[r2SCAN + SOC] ordered Ga0.75Al0.25P (space group No. 121), mobile electrons: largest ratio of power factor to scattering time at 300 K = 14 ×10¹⁰ W/(m K² s), largest ratio of power factor to scattering time at 600 K = 42 ×10¹⁰ W/(m K² s), largest ratio of power factor to scattering time at 900 K = 89 ×10¹⁰ W/(m K² s)